| formula | system | theory | remark | result |
|---|---|---|---|---|
| OH-terminated α-cristobalite SiO2(101) with 4.9 OH nm⁻² as single silanols | reaction O-Sn(iPr)(NMe2)2* + H2O → O-Sn(iPr)(NMe2)(OH)* + HNMe2 (co-reactant's ligand exchange; following O-H* + Sn(iPr)(NMe2)3 → O-Sn(iPr)(NMe2)2* + HNMe2; the grafted Sn is bonded to one O of the surface), 1.63 nm² cell | HSE06-D3(BJ)//r2SCAN+rVV10 | not checked against measurements | pre-reaction adsorption energy (negative = energetically favorable) -0.68 eV; reaction energy with reactants and products at infinite separation -0.09 eV; reaction energy from separated reactants to separated products at the most favorable site found -0.29 eV; relative energy of the adsorbed product state before desorption (separated reactants = 0) -0.66 eV; energy change on desorption of the product molecule (adsorbed → gas) 0.58 eV |
| short-circuited Ru(0001)/HfO2(111)/Ru(0001) capacitor with a polar Pca2_1 film | 6 cation planes thick, hcp Ru strained to fit the film, abrupt single-domain model, polarization counted from cubic fluorite, with 1 O added for each outermost cation at its top interface, at the bottom electrode | RPBE on r2SCAN+rVV10 geometries | the same calculation in r2SCAN+rVV10 missed its lab check; includes any change in the interface's bonding | Φn(P away from electrode) − Φn(P toward electrode) -0.13 eV |
| bare (0001) β-Si3N4 | surface Si atom (bonded to 3 N, and to O of the adsorbate; 0.2 Å below the adsorbate-free surface's top heavy atom) beside intact adsorbed N2O, coverage 0.67 per nm² | r2SCAN on r2SCAN+rVV10 geometries | the surface is metastable, as it has a lower form | ground-state Bader charge of Si 3.08 e; Bader charge on Si in the core-hole state, including the charge of the hole 3.00 e |
| interstitial O near the interfaces of the Si(001)/SiO2/ZrO2 stack | 0.9 Å into the amorphous SiO2 from interface 1, the upper (001) face of Si against SiO2, bonded to 2 Si at charge +1, bonded to 2 Si at charge -2 | HISS | one site in one model; a metastable level in HSE06; its rebonding leaves an atom further out short of a bond; the defect moves or rebonds away from this site; not converged with the cell's size; the same calculation in HSE06 missed its lab check | +1/0 CTL with respect to the VBM of Si 0.26 eV; 0/-1 CTL with respect to the VBM of Si 0.89 eV |
| indium gallium oxide (amorphous, 1 In per 2 Ga) | O atom (bonded to 3 In; 3.46 Å from the defect) at an O vacancy (charge 0; the missing O was bonded to 3 Ga; nearest metals Ga at 1.5 Å, In at 2.2 Å, Ga at 2.8 Å, Ga at 2.9 Å and Ga at 3.4 Å) | r²SCAN | not checked against measurements; a learned potential made the glass; with the core hole its sign may differ | initial-state O 1s core-level binding energy shift relative to the O average in the defect-free film -0.67 eV; change in the atom's initial-state O 1s binding energy on introducing the defect -0.56 eV |
| gallium zinc oxide (amorphous, 1 Ga per 1 Zn) | Ga atom (bonded to 4 O; 2.70 Å from the defect) at interstitial H (charge -1; as a hydroxyl; nearest metals Zn at 2.2 Å, Zn at 2.5 Å, Ga at 2.7 Å, Ga at 2.8 Å and Ga at 3.0 Å) | r²SCAN | such values missed their lab check; a learned potential made the glass; metals trap two of the electrons; the sign means little, as η is near 1 | C_Q (e²qQ/h) of ⁷¹Ga 11.6 MHz; asymmetry parameter of the nuclear quadrupole interaction 0.99 |
| TeO2 with an amorphous structure | reaction Te-O + H2O → Te-OH + H-O of one molecule with one Te-O bond, at one 2.13 Å bond picked for a low transition state, with the attacked Te bonded to 4 O, and the leaving O to 2 Te at an angle of 112° to the bond | PBE0-D3(BJ) on r2SCAN+rVV10 geometries | the same calculation in r2SCAN+rVV10 missed its lab check on reaction energies; a learned potential made the glass | reaction energy relative to the gas-phase molecule and the pristine glass (negative = exothermic) -0.58 eV |
| Mn at the coincidence interface of Ru(0001) with two sheets of graphene | one solute atom per 0.82 nm², matched at 13:16 surface cells, rotated by 13.9°, graphene strained by -1% and -1% | RPBE+D4 | the same calculation in r2SCAN missed its lab check; an idealized interface, with no sites tried inside the graphene; its dispersion energy is unsure; its electronic state is unsure | Rice–Wang ΔW_sep per solute atom (solute on the graphene fracture surface, < 0 if embrittling) 3.76 eV |
| bare (10-10) surface of GaN | etch step *GaBr + HBr(g) → *GaBr-Br + H (on 1 N), where Br is shared with Ga (HBr splitting its H-Br bond; once the site has reacted with 1 HBr), 0.99 nm² cell | r2SCAN+rVV10 | not checked against measurements | energy of adsorption before reaction (negative = favourable) -0.82 eV |
| polar Pca2₁ phase of ZrO2 with 3.12 cat.% Zn and 3.12 cat.% W | stress-free, one quasi-random Zr30ZnWO64 cell, lowest unconstrained path found for polarization reversal in 32 formula units | GGA-PBEsol | not checked against measurements | activation barrier for ferroelectric switching 19.8 meV per formula unit |
| monoclinic gallia | point defect Ba_Ga, tetrahedral Ga site, charge -1, no free-carrier scattering, 1e20 defects/cm³, averaged over directions | PBEsol (partly with r2SCAN force constants) + T-matrix and Boltzmann transport | the same calculation in r2SCAN missed its lab check on dopants that give free carriers; the defect's scattering is probably a little low | lattice thermal conductivity at room temperature with a boundary scattering length of 20 nm 4.40 W m⁻¹ K⁻¹; lattice thermal conductivity at room temperature with a boundary scattering length of 100 nm 6.06 W m⁻¹ K⁻¹; lattice thermal conductivity at room temperature with a boundary scattering length of 1000 nm 8.21 W m⁻¹ K⁻¹ |
| Si–N bond cleavage by aqueous OH⁻ in the silicon nitride cluster model SiF3-NHSiH3 | 6 further explicit waters, etchant at 1 mol/L, an alternative to the lowest path found, associative path | PBE0-D3(BJ)/SMD//B3LYP-D4 | this method missed its lab check; ωB97M-V's Si-N barriers are far below those from measured etch rates | Gibbs energy of activation at 25 °C taken as the largest increase from the reactants or any preceding minimum 52.0 kJ mol⁻¹ |